First-principles data

Formula & Space group & System & Functional & Lattice contribution to the c-axis thermal conductivity at 300 K from Boltzmann transport theory at the r2SCAN level [W/(m K)] \\
\hline
BaPt4As6 & C2/c & temperature: 300 & r²SCAN & 8.35 \\
Ba1 Bi2 Mg2 & P-3m1, no. 164 & temperature: 300 & r²SCAN & 6.17 \\